Computed values

transition-state theory on rev-vdW-DF2//r²SCAN+rVV10 run on W (110), bare, reaction Hhfac → C5HF6O2* + H* (by C-H scission; Hhfac = hexafluoroacetylacetone (enol)), A = 1.13 nm², P = 10 Pa (remark: this method missed its lab check on sticking probabilities; with estimated vibrations) finished: decadic logarithm of the rate coefficient in s⁻¹ for reaction out of the adsorbed state at 250 °C = 3.5
HSE06-D3//r²SCAN+rVV10 run on H2S on amorphous Al2O3 with fluorine at 7.2 per nm², molecularly adsorbed at 0.90 per nm² (remark: not checked against measurements; one small patch, and a learned potential made the glass; the surface is metastable, as it has a lower form; a bond of the surface opens) finished: adsorbate binding energy E_b (more negative = stronger binding) = -0.94 eV
optB86b-vdW on r²SCAN geometries run on HfN (space group Fm-3m), Zn diffusing by the vacancy mechanism, occupying the N lattice site, associated with a missing N atom (remark: the same calculation in r2SCAN missed its lab check) finished: activation energy for diffusion with a frozen-in vacancy concentration = 3.20 eV
HSE06 on r²SCAN geometries run on amorphous gallium zinc oxide with an atomic Ga:Zn ratio of 1:1, O atom (neighbours Ga at 1.87 Å (which has 4 O), Zn at 1.99 Å (3 O), Ga at 2.10 Å (5 O), Zn at 2.18 Å (4 O); 3.2 Å from the defect) at an O vacancy (charge +1; the missing O was bonded to 1 Ga and 3 Zn; nearest metals Zn at 1.9 Å, Zn at 2.0 Å, Zn at 2.1 Å, Ga at 2.1 Å and Ga at 3.2 Å) (remark: a learned potential made the glass; this form is never the stable one in HSE06) finished: s contribution to the local spin moment in the PAW sphere = 0.005 electrons, p-projected spin density integrated over the atomic PAW sphere = 0.036 electrons
one-shot HSE06 on r²SCAN+rVV10 orbitals and geometries run on a free-standing (100) film of 8 cation layers cut from β (C2/m) Ga2O3, indexed on a 12.2 × 3.0 × 5.8 Å cell, bare (remark: this method missed its lab check; the k-mesh can miss a band edge) finished: average bulk-referenced IP of the two surfaces = 8.17 eV
PBEsol ΔSCF on HSE06 geometries run on Al2O3/Ge(001) stack, Ge atom (bonded to 1 O at 1.75 Å and 3 Ge at 2.44 to 2.48 Å; 0.7 Å into the Ge from the interface) in a stack (remark: atoms' shifts narrowly missed their lab check; one small model of the interface) finished: core-level shift (CLS) of Ge 2p from its mean binding energy at interior sites of the germanium layer = 0.16 eV, initial-state Ge 2p core-level shift with respect to the average line position in the Ge interior = -0.15 eV, final-state contribution to the Ge 2p core-level shift relative to the mean line inside the germanium = 0.31 eV
HSE06 on r²SCAN geometries run on amorphous In-Ga-Zn oxide (In:Ga:Zn = 4:2:3), O atom (bonded to 1 In and 2 Ga; 2.86 Å from the defect) at interstitial H (charge -1; as H on metal; nearest metals In at 1.9 Å, In at 1.9 Å, Ga at 2.8 Å, Ga at 2.9 Å and In at 3.2 Å) (remark: such values missed their lab check; a learned potential made the glass; usually not the lowest form at this charge) finished: oxygen-17 quadrupolar coupling C_Q = 5.59 MHz
ωB97M-V//ωB97X-D3(BJ) run on the product complex of the gas-phase ligand exchange IrF6 + TiCl4 → IrClF5 + TiCl3F, quartet (remark: not checked against measurements; strong spin-orbit coupling is left out) finished: enthalpy minus the summed enthalpies of the isolated reactants, all at 298 K = -94.2 kJ mol⁻¹
ωB97M-V/SMD//B3LYP-D4 run on second transition state (TS2) on the pathway in which OH⁻ attacks Si(OH)3-N(CH3)2 (a cluster representing SiCN) in water and breaks its Si–N bond, 3 further explicit waters, etchant at 1 mol/L, associative path; at this point: Si-N breaks finished: WBI of the Si–N bond to the leaving group = 0.19, IAO partial charge of the central Si = 1.84 e, partial charge on the leaving nitrogen from intrinsic atomic orbital analysis = -0.48 e
r2SCAN run on wurtzite-structure AlN with 16.7% of its cation sites occupied by Fe, σ = 0, single SQS configuration, Al40Fe8N48 (remark: the same calculation in HSE06 missed its lab check; an electronic state is unsure) finished: calculated band gap E_g (counting any defect levels) = 1.0 eV
r²SCAN+rVV10 run on tetragonal (P4mm) BaTiO3(001) sandwiched between short-circuited Pt(001) electrodes, 13 cation planes thick, ending in TiO2, fcc Pt strained to fit the film, abrupt single-domain model, at the interface that the polarization points toward (remark: not checked against measurements) finished: area-normalised count of contacts from film oxygen to electrode platinum = 12.7 per nm², min. contact length (film O to electrode Pt) = 2.14 Å, interatomic distance averaged over O(film)···Pt(electrode) contacts = 2.14 Å, area-normalised count of contacts from film titanium to electrode platinum = 25.4 per nm², min. contact length (film Ti to electrode Pt) = 2.83 Å, interatomic distance averaged over Ti(film)···Pt(electrode) contacts = 2.83 Å
rev-vdW-DF2 run on Sn_6 cluster supported on a WSe2 monolayer, lowest-energy geometry found, no chemical reaction with the support (remark: the same calculation in r2SCAN+rVV10 missed its lab check) finished: energy per atom to break the cluster up completely into isolated adatoms on the surface = 1.79 eV, single-atom removal energy, referenced to an isolated adatom on the surface = 2.46 eV, reaction energy for dissociation into adsorbed fragments of 4 and 2 atoms = 2.82 eV, reaction energy for dissociation into adsorbed fragments of 3 and 3 atoms = 3.45 eV
PBEsol on rescaled r²SCAN geometries run on Mo (space group Im-3m), free-standing 0.47 nm thick (100) film, 3 atomic layers (remark: this method missed its lab check on elements' work functions) finished: work function Φ = 4.06 eV
r2SCAN run on amorphous indium zinc oxide with an atomic In:Zn ratio of 1:2, Zn atom (bonded to 4 O and 1 H; to 5 O without the defect; 1.98 Å from the defect) at an O vacancy holding one H (charge -1; as H on metal; the missing O was bonded to 1 In and 2 Zn; nearest metals Zn at 1.8 Å, Zn at 2.0 Å, In at 2.2 Å, In at 3.2 Å and Zn at 3.3 Å) (remark: not checked against measurements; a learned potential made the glass; it may ionize in a larger cell; metals trap two of the electrons, and in HSE06 such forms are almost never as stable as charge +1; without the cell's charged background, about 0.2 eV higher per unit of positive charge; with the core hole its sign may differ) finished: initial-state contribution to the Zn 1s binding energy shift from the average over Zn atoms in the defect-free film = 0.57 eV, Zn 1s BE shift (initial state only, same atom, defective minus pristine) = 0.91 eV
ωB97X-D3(BJ) run on gaseous CClBr⁻, doublet, anion of: bromochloromethylene finished: d(C–Cl) = 1.839 Å, d(C–Br) = 2.056 Å, bromine–carbon–chlorine angle = 104 deg
r²SCAN+rVV10 run on anion-substituted WZ Al0.75Sc0.25N ([P] = 4.17% of anions), σ = 0, single SQS configuration, Al36Sc12P2N46 finished: longitudinal bulk acoustic wave velocity along the c axis, open circuit = 9.49 km s⁻¹
r2SCAN run on bixbyite In2O3 (space group Ia-3), Y on In's site, on the 24d site with 6 O neighbours at a mean 2.19 Å (remark: this charge state isn't settled) finished: QTAIM charge of the Y atom with the defect in the +2 charge state = 2.21 e
PBEsol run on RuSb (space group Pnma) (remark: not checked against measurements) finished: ρ₀λ product along a (constant mean free path approximation) = 16.3 ×10⁻¹⁶ Ω m², ρ₀λ product along b (constant mean free path approximation) = 8.46 ×10⁻¹⁶ Ω m², product of bulk resistivity and electron mean free path for current along c, with constant mean free path = 13.4 ×10⁻¹⁶ Ω m², product of bulk resistivity and electron mean free path, averaged over current directions, with constant mean free path = 11.8 ×10⁻¹⁶ Ω m²
PBEsol run on Ga2PtLi (space group Fm-3m), after r2SCAN structural relaxation finished: ⟨v_F⟩ = 11.5 ×10⁵ m/s
scalar-relativistic CCSD(T) run on an isolated pair of neutral P and Se atoms, lowest electronic state found, relative to the separate atoms (remark: not checked against measurements) finished: V(r = 1 Å) = 90.28 eV, V(r = 1.1 Å) = 59.50 eV, V(r = 1.2 Å) = 37.95 eV, V(r = 1.3 Å) = 22.97 eV, V(r = 1.4 Å) = 12.80 eV, V(r = 1.5 Å) = 6.078 eV
rev-vdW-DF2 run on the reaction RhH* + H* → Rh* + H2* on Rh(111) (remark: this method puts whole depositions too far uphill) finished: reaction energy with each species adsorbed separately = 0.61 eV
rev-vdW-DF2 run on Sn on Mo's site in free-standing monolayer 2H-MoTe2 (remark: a lower bound, as the guest's own compounds aren't counted; not checked against measurements) finished: formation enthalpy of the neutral defect, ΔH_f(q = 0), Mo-rich, Sn chemical potential set by α-Sn = 3.10 eV, formation enthalpy of the neutral defect, ΔH_f(q = 0), Te-rich, Sn chemical potential set by α-Sn = 2.57 eV
rev-vdW-DF2//r²SCAN+rVV10 run on Ru (0001), bare, reaction [C4H9S]* + HfCl4 → Cl* + [C4H9S]HfCl3 at a full inhibitor layer of butanethiol (bound by BuSH → C4H9S* + ½ H2; 5.7 per nm²), surface cell area 1.57 nm² (remark: not checked against measurements; the separated products may be too high) finished: overall reaction energy, separated reactants to separated products = 1.25 eV
ωB97M-V/SMD//B3LYP-D4 with 12 explicit outer waters plus a DLPNO-CCSD(T) correction found without them run on reaction [Ga(H2O)6]³⁺ + C4H4O5²⁻ ⇌ [Ga(C4H4O5)(H2O)3]⁺ + 3 H2O in aqueous solution, ligand, in any protonation state: L-malate (remark: the same calculation in ωB97M-V/SMD missed its lab check; the method's mean absolute error on like measurements is 2.3 log units) finished: log10 of the stability constant at 25 °C = 11.4